Crystal, Space group, Case, Method, Remark, Result
bare non-crystalline InGaZnO4, -, "N atom (bonded to H and 2 Si, and to Ga of the surface; donating an H bond to O) of intact adsorbed SiMe3(NHSiMe3), surface coverage 0.86 nm⁻²", r2SCAN ΔSCF on r2SCAN+rVV10 geometries, "its lab check passed, but had no case like this; one small patch, and a learned potential made the glass; a bond of the surface opens", N 1s XPS peak position on a binding-energy scale zeroed at the adsorbate-free surface's vacuum level and calibrated with one measured line 404.59 eV
β-Si3N4(0001) covered with NH2 (6.0 nm⁻²) and NH (6.0 nm⁻²), -, "band of the rock of NH2 bonded to Si (the higher in wavenumber of 2 such; 4 modes per cell) at the reacting site after the step N-H* + MoF6 → N-MoF5* + HF, computational cell 1.5 nm² in area", DFT-PBEsol, such values missed their lab check in r2SCAN+rVV10; the product may have lower forms, harmonic vibrational frequency (intensity-weighted average) 866 cm^-1
gas-phase dissociation HNsBu2 → CH3CH2CH(CH3)NHC(CH3)CH2CH3 + H, -, parent molecule: di-sec-butylamine, r2SCAN-D4//ωB97X-D3(BJ), not checked against measurements, dissociation energy at 0 K 3.56 eV
PdZrSb, "Pnma, orthorhombic", "DFT-r2SCAN optimised structure, b0 < a0 < c0", r2SCAN + SOC, -, ballistic conductance per unit area across the (111) plane 0.251 ×10¹⁵ S/m²